First-principles data

Rb2PdAsP (P21/m, no. 11) ((001)-plane biaxial strain: -2.4%) was studied in DFT-PBEsol, where its lowest zone-centre optic mode frequency (negative when imaginary) equals 59.10 1/cm.

Within DFT-HSE06, Be2CdZn2S5 (R3m, no. 160) (+3% biaxial strain in (11-20), no Poisson relaxation) is found to have a mean distance to the closest neighbouring atom of 2.256 Å, a shortest center-to-vertex distance in the Be coordination polyhedron of 2.115 Å and a longest Be bond length in the first coordination shell of 2.342 Å.

Within SevenNet-0 (machine-learned potential), LiMg2AlTe4 (I-42m, no. 121) (under 1.5 GPa) is found to have a mean atomic volume of 31.1 Å³ per atom.

TaMn4Rh (F-43m, no. 216) was studied in PET-OMat-S (machine-learned potential), where its formation energy from the elements equals -0.18 eV atom⁻¹.

Sc3Pd2Ni (P4/mmm, no. 123) (under uniaxial strain of -3% in the [110] direction, other dimensions fixed) was studied in OFR2 (remark: doubtful), where its E(ε) − E(0) equals 8.936 meV atom⁻¹.

Within MACE-MPA-0 (machine-learned potential), MgIn2O4 (Cmcm) is found to have a mean atomic volume of 12.0 Å³ per atom.

Within DFT-PBEsol, MgRu2ZnGa2 (P-3m1) is found to have an electronic density of states near the Fermi level (within about 0.2 eV) of 0.460 states/eV per atom, a Voigt–Reuss–Hill shear modulus of 44.36 GPa, a Young's modulus E in the Hill approximation of 121.2 GPa, an elastic tensor component C11 of 277.8 GPa, an elastic tensor component C12 of 124.6 GPa and an elastic tensor component C13 of 74.25 GPa.

Ta3Pd2 (I4/mmm, no. 139) was studied in DFT-PBEsol, where its formation energy from the elements equals -0.31 eV atom⁻¹.

theta-Al2O3 (+2.4% [100] uniaxial strain) was studied in DFT-r2SCAN, where its lowest zone-centre optic mode frequency (negative when imaginary) equals 189.3 1/cm, its direction-averaged lattice contribution to the thermal conductivity at 300 K equals 38.43 W/m·K and its isotopically pure lattice thermal conductivity κ_pure at 300 K, averaged over x, y and z equals 38.50 W/m·K. In the lab, unstrained Al2O3 (phase not stated) shows a thermal conductivity of 0.3 W/(cm K) (300 K).

Cs3RbCu2P2 (Pm, no. 6) was studied in rev-vdW-DF2, where its mean atomic volume equals 32.4 Å³ per atom.

Within DFT-PBEsol, BeSnSSe (P3m1) is found to have a lowest zone-centre optic mode frequency (negative when imaginary) of 51.66 1/cm.

Within DFT-PBEsol, Mg3ZnS3Te (Pm) is found to have a transverse sound velocity v_t of the polycrystalline aggregate of 2.369 km s⁻¹ and a Debye temperature Θ_D from the average sound velocity of 275.3 K.

C2SbO3 (C2/m, no. 12) was studied in r2SCAN+D3(BJ), where its hole conductivity effective mass (directional harmonic mean) equals 0.683 m_e and its largest normal-mode wavenumber at the simulation cell's Brillouin-zone center equals 1820 1/cm.

YScV2O8 (I-4, no. 82) was studied in DFT-r2SCAN, where its mean atomic volume equals 11.2 Å³ per atom.

Within DFT-PBEsol, Sn3Pb2Si3 (P3m1) is found to have a lowest zone-centre optic mode frequency (negative when imaginary) of 28.35 1/cm.

YNiP2 (I-4m2, no. 119) was studied in DFT-r2SCAN, where its e-ph resistivity at 300 K (I ∥ ab) equals 21.72 micro-ohm cm, its phonon-induced electrical resistivity in the c direction at 300 K equals 19.52 micro-ohm cm, its electron-phonon mass enhancement parameter λ equals 0.413 and its electron mean free path at 300 K equals 8.184 nm.

ZnSn5 (Cmmm, no. 65) was studied in PET-OMat-S (machine-learned potential) (remark: doubtful: it relaxed to a cell whose proportions differ from the given one's by over 8%), where its mean atomic volume equals 26.2 Å³ per atom.

HfSn2S3Se3 (P3m1) was studied in rev-vdW-DF2 (remark: doubtful: it includes the strain energy of another functional's geometry), where its formation energy from the elements equals -0.80 eV atom⁻¹.

In3Al2GaSb6 (P31m) (+0.75% biaxial strain in the (0001) plane) was studied in DFT-r2SCAN, where its strain perpendicular to the (0001) plane equals -0.327 %.

Ca3MgO4 (Cmmm, no. 65) (under uniaxial strain of +1.6% in the [001] direction, other dimensions fixed) was studied in DFT-r2SCAN, where its E(ε) − E(0) equals 2.275 meV atom⁻¹ and its uniaxial stress (tension positive) equals 3.524 GPa.

Within DFT-r2SCAN, LaAuO2 (R-3m) is found to have a formation energy from the elements of -2.37 eV atom⁻¹.

Fe4Ni5 (I4/mmm, no. 139) was studied in DFT-r2SCAN, where its crystal density equals 8.533 g cm⁻³, its mean distance to the closest neighbouring atom equals 2.464 Å, its length of lattice vector a equals 7.622 Å, its lattice parameter c equals 3.462 Å and its Ni-site bond length averaged over the 12 nearest neighbours equals 2.495 Å.

Within DFT-PBEsol, BaSrMg2Ge2 (P4mm) is found to have a mean atomic volume of 26.8 Å³ per atom.

Zr6Ta3Ir2Rh (Cmmm, no. 65) was studied in DFT-r2SCAN, where its electronic density of states near the Fermi level (within about 0.4 eV) equals 0.837 states/eV per atom, its largest normal-mode wavenumber at the simulation cell's Brillouin-zone center equals 214.6 1/cm and its excess enthalpy over a mechanical mixture of P4/mmm Zr2TaRh and P4/mmm Zr2TaIr equals -5.093 meV atom⁻¹.